Task: estimate the PBEsol result for Ca4Ni4Si3Ge (space group R3) (on the lattice of Ca4Pt4Si3Ge).
Answer: electronic density of states near the Fermi level (within about 0.4 eV) 0.434 states/eV per atom

Q: What does PBEsol give for CoNi2Al3 (space group P4/mmm, No. 123) (keeping the CoNi2Ga3 lattice)?
A: The calculated E_gap is 0.0 eV.

Task: estimate the r²SCAN result for TaNbV2GeSi (space group Pm, No. 6).
Answer: ΔEf -0.6 eV per atom

Task: estimate the PBEsol result for TiVCr2N4 (space group Pmm2, No. 25) (at p = 3 GPa) (remark: doubtful).
Answer: electronic density of states near the Fermi level (within about 0.2 eV) 0.450 states/eV per atom, DOS spin polarization near EF -43.01 % and largest single-site spin moment (m_max) 2.141 μ_B

Task: estimate the revTPSS result for PbMn2Cl6 (space group P-31m, No. 162).
Answer: magnetic moment per atom 1.1 μB per atom

Task: estimate the MACE-MPA-0 (machine-learned potential) result for La6In2N (space group Fm-3m, No. 225).
Answer: average volume per atom 30 Å^3/atom

Q: What does HSE06 give for BeAs2 (space group C2/c, No. 15) (+1.6% equibiaxial strain in (001), other strain components zero)?
A: The calculated E_gap is 1.0 eV.

Task: estimate the PBEsol result for La2FeIr4Sn3 (space group P-4m2).
Answer: transverse sound velocity vt of the polycrystalline aggregate 1.778 km/s and Debye temperature from elastic constants 218.3 K

Q: What does rVV10 give for Ni2Se (space group Cmcm) (-2% uniaxial strain along [001])?
A: The average volume per atom is 16 Å^3/atom.

Task: estimate the HSE06 result for RbKCu2C4 (space group P-4m2, No. 115) (at p = 2 GPa).
Answer: cell length a 4.902 Å, cell parameter along the c axis 7.393 Å, mass density 2.801 g cm⁻³, average nearest-neighbor distance 1.861 Å, minimum first-shell coordination distance d_min of Rb 3.213 Å and d_max from Rb to its first coordination shell 3.213 Å

Q: What does LDA give for Co2NiAl (space group P4/mmm)?
A: The average volume per atom is 11 Å^3/atom.

Task: estimate the PET-OMat-S+D3(BJ) (machine-learned potential) result for NO2 (nitrogen dioxide) (space group P-1, No. 2) (at p = 4.5 GPa).
Answer: modulus of rigidity (Hill average) 11.59 GPa, modulus of elasticity (Hill average) 31.36 GPa and Poisson's ratio (Voigt–Reuss–Hill average) 0.353

Task: estimate the r²SCAN result for Sr2UCu2S5 (space group C2/m) (+4.5% shear strain between [001] and [010]).
Answer: magnetic moment per atom 0.2 μB per atom

Q: What does PBEsol+DMFT give for KFeO3 (space group Pm-3m)?
A: The max. long-lived d moment (PM state) is 2.941 μ_B and the maximum equal-time d-shell moment is 3.213 μ_B.

Task: estimate the LDA result for HfMo2CrN4 (space group P3m1).
Answer: electronic density of states near the Fermi level (within about 0.2 eV) 0.498 states/eV per atom, DOS spin polarization near EF 19.64 % and largest single-site spin moment (m_max) 1.332 μ_B

Q: What does PBEsol+D3 give for delafossite copper gallium oxide (applied [1-100]–[0001] shear of +3.38%) (remark: doubtful)?
A: The hole effective mass (harmonic mean over directions) is 1.012 m_e.

Q: What does HISS give for Ru2AgCu3 (space group Amm2, No. 38) (+3% strain along the [001] axis, no transverse cell relaxation)?
A: The electronic density of states near the Fermi level (within about 0.2 eV) is 0.490 states/eV per atom, the elastic strain energy is 7.887 meV/atom and the tension-positive uniaxial stress is 5.904 GPa.

Q: What does r²SCAN give for Pb5CdSn2S8 (space group Cm, No. 8)?
A: The average nearest-neighbor distance at the 6-coordinate S site is 2.952 Å.

Task: estimate the r²SCAN result for PbAgAsS4 (space group I-4, No. 82).
Answer: hole effective mass (harmonic mean over directions) 0.736 m_e

Task: estimate the GW (G0W0 from HSE06) result for GaBN2 (space group P-6m2, No. 187).
Answer: calculated direct band gap 3.665 eV

Q: What does DD-PBE0 give for RbAgC2 (space group P42/mmc)?
A: The calculated E_gap is 4.5 eV.

Task: estimate the LDA result for defect chalcopyrite CdAl2Te4 (space group I-4, No. 82).
Answer: hole effective mass (harmonic mean over directions) 0.285 m_e

Task: estimate the PBEsol result for Mg3Cd2HgSe6 (space group P3m1, No. 156).
Answer: effective mass of electrons 0.09 m_e

Q: What does HSE06 give for Cu4NiSi2S7 (space group C2, No. 5)?
A: The largest single-site spin moment (m_max) is 1.495 μ_B.